Task: estimate the DFT (PBEsol) result for I2SSr4Te in P2/m, #10.
Answer: density of states within about 0.2 eV of the Fermi energy 0.472 states/eV per atom, Hill-averaged shear modulus GH 18.24 GPa, isotropic Young's modulus in the Voigt–Reuss–Hill (VRH) scheme 45.72 GPa, ν_VRH 0.253, polycrystalline longitudinal sound velocity 3.393 km/s and aggregate shear-wave velocity VS 1.950 km/s

Q: What does SCAN give for Si6Ti2W in C222, #21?
A: The density of states within about 0.2 eV of the Fermi energy is 0.263 states/eV per atom.

Task: estimate the DFT (r2SCAN) result for barium disilicide in P6/mmm, #191 (-1% uniaxial strain along [11-20]).
Answer: density of states within about 0.2 eV of the Fermi energy 0.581 states/eV per atom, mean magnitude of the group velocity on the Fermi surface 5.868 10⁵ m/s, ΔE vs. the undeformed cell 0.276 meV atom⁻¹ and stress along the uniaxial loading direction (positive for tension) -0.411 GPa

Q: What does vdW-DF give for In8PbSn in C2/m, #12 (-0.8% biaxial strain in the (010) plane)?
A: The density of states within about 0.2 eV of the Fermi energy is 0.432 states/eV per atom.

Q: What does optB88-vdW give for CrB-type niobium monoboride?
A: The density of states within about 0.2 eV of the Fermi energy is 0.241 states/eV per atom and the mean magnitude of the group velocity on the Fermi surface is 5.846 10⁵ m/s.

Task: estimate the DFT (r2SCAN) result for AuV in P4/nmm, #129 (at 4 GPa).
Answer: density of states within about 0.2 eV of the Fermi energy 0.594 states/eV per atom, mean magnitude of the group velocity on the Fermi surface 3.743 10⁵ m/s, spin polarization near EF 26.14 % and maximum local spin moment 0.825 μB

Q: What does BLYP give for Ag2AlCu in P4mm, #99?
A: The density of states within about 0.2 eV of the Fermi energy is 0.258 states/eV per atom and the mean magnitude of the group velocity on the Fermi surface is 9.759 10⁵ m/s.

Task: estimate the DFT (PBEsol) result for niobium diarsenide in P6_422, #181.
Answer: density of states within about 0.2 eV of the Fermi energy 0.538 states/eV per atom

Task: estimate the DFT (PBEsol) result for In2BPSb2 in I-4m2.
Answer: density of states within about 0.2 eV of the Fermi energy 0.101 states/eV per atom, Hill-averaged shear modulus GH 28.74 GPa, isotropic Young's modulus in the Voigt–Reuss–Hill (VRH) scheme 74.92 GPa, elastic stiffness c11 96.66 GPa, elastic stiffness c12 42.18 GPa and elastic stiffness c13 47.28 GPa

Q: What does DFT (PBEsol) give for Mo2Nb in P4/mmm, #123 (remark: doubtful)?
A: The density of states within about 0.2 eV of the Fermi energy is 0.505 states/eV per atom.

Q: What does DFT (r2SCAN) give for V4MoAl in P4/mmm?
A: The density of states within about 0.2 eV of the Fermi energy is 0.777 states/eV per atom.

Q: What does hybrid DFT (HSE06) give for Hf2RhCu3 in P4mm?
A: The density of states within about 0.2 eV of the Fermi energy is 0.357 states/eV per atom.

Q: What does vdW-DF give for In4NSb3 in P3m1?
A: The density of states within about 0.2 eV of the Fermi energy is 0.246 states/eV per atom.

Task: estimate the DFT (LDA) result for Cu3PtTa2 in R-3m, #166.
Answer: density of states within about 0.2 eV of the Fermi energy 1.111 states/eV per atom

Q: What does hybrid DFT (HSE06) give for Ce3GaN in Pm-3m, #221?
A: The density of states within about 0.2 eV of the Fermi energy is 0.348 states/eV per atom, the spin polarization near EF is -0.77 % and the maximum local spin moment is 0.954 μB.

Q: What does LAK give for Al2AuZr in P4/mmm, #123 (on the lattice of ZrAuGa2)?
A: The density of states within about 0.2 eV of the Fermi energy is 0.389 states/eV per atom and the mean magnitude of the group velocity on the Fermi surface is 6.377 10⁵ m/s.

Q: What does MS-B86bl give for BaMgZnAl in F-43m (at 1.5 GPa)?
A: The density of states within about 0.2 eV of the Fermi energy is 0.457 states/eV per atom and the mean magnitude of the group velocity on the Fermi surface is 6.962 10⁵ m/s.

Q: What does MS-PBEl give for Ti2Pb in Cmcm?
A: The density of states within about 0.2 eV of the Fermi energy is 1.199 states/eV per atom.

Q: What does DFT (LDA) give for Cu2RhTa in I-4m2, #119?
A: The density of states within about 0.2 eV of the Fermi energy is 0.569 states/eV per atom and the mean magnitude of the group velocity on the Fermi surface is 2.190 10⁵ m/s.

Q: What does DFT (r2SCAN) give for C40 tantalum disilicide in P6_422, #181?
A: The density of states within about 0.2 eV of the Fermi energy is 0.306 states/eV per atom.

Task: estimate the DFT (r2SCAN) result for Ni2ScZr in Fm-3m, #225 (on the lattice of ScZrRu2).
Answer: density of states within about 0.2 eV of the Fermi energy 0.856 states/eV per atom, mean magnitude of the group velocity on the Fermi surface 4.118 10⁵ m/s, maximum local spin moment 0.000 μB, ħω_p (directional average) 5.346 eV and orientationally averaged ρλ figure of merit 7.886 10⁻¹⁶ Ω m²

Task: estimate the DFT (LDA) result for AlScSi in P-62m, #189.
Answer: density of states within about 0.2 eV of the Fermi energy 0.441 states/eV per atom

Task: estimate the r²SCAN+rVV10 result for Ir8Mn in I4/mmm, #139.
Answer: density of states within about 0.2 eV of the Fermi energy 0.747 states/eV per atom, spin polarization near EF 4.10 % and maximum local spin moment 3.322 μB

Task: estimate the hybrid DFT (HSE06) result for Ge2Pb in Imm2, #44.
Answer: density of states within about 0.2 eV of the Fermi energy 0.068 states/eV per atom

Task: estimate the WC result for AgRuSnZn in F-43m, #216.
Answer: density of states within about 0.2 eV of the Fermi energy 0.584 states/eV per atom and mean magnitude of the group velocity on the Fermi surface 5.756 10⁵ m/s

Task: estimate the r²SCAN+SOC result for AgPdY2 in P4/mmm, #123 (-1% biaxial strain in the (110) plane) (remark: doubtful).
Answer: density of states within about 0.2 eV of the Fermi energy 0.719 states/eV per atom and mean magnitude of the group velocity on the Fermi surface 5.184 10⁵ m/s

Task: estimate the DFT (LDA) result for zirconium monogermanide in P6_3/mmc, #194.
Answer: density of states within about 0.2 eV of the Fermi energy 0.157 states/eV per atom and mean magnitude of the group velocity on the Fermi surface 5.276 10⁵ m/s

Q: What does hybrid DFT (HSE06) give for AlBaGa2Zn in I-4m2, #119?
A: The density of states within about 0.2 eV of the Fermi energy is 0.277 states/eV per atom.

Q: What does hybrid DFT (HSE06) give for TiVMoCo in F-43m?
A: The density of states within about 0.2 eV of the Fermi energy is 0.344 states/eV per atom and the mean magnitude of the group velocity on the Fermi surface is 2.253 10⁵ m/s.

Task: estimate the r²SCAN+rVV10 result for ordered Hf3Te0.5Se1.5 in Amm2, #38 (+1.5% biaxial strain in the (001) plane, other dimensions held).
Answer: density of states within about 0.2 eV of the Fermi energy 0.336 states/eV per atom, ΔE vs. the undeformed cell 8.319 meV atom⁻¹ and ⟨σ∥⟩ (tension positive) 3.870 GPa

Task: estimate the hybrid DFT (HSE06) result for B27 titanium monosilicide (+0.8% biaxial strain in the (100) plane).
Answer: density of states within about 0.2 eV of the Fermi energy 0.184 states/eV per atom, ΔE vs. the undeformed cell 1.800 meV atom⁻¹ and ⟨σ∥⟩ (tension positive) 2.412 GPa

Task: estimate the hybrid DFT (HSE06) result for Ge2Sn2Sr in P-3m1, #164.
Answer: density of states within about 0.2 eV of the Fermi energy 0.222 states/eV per atom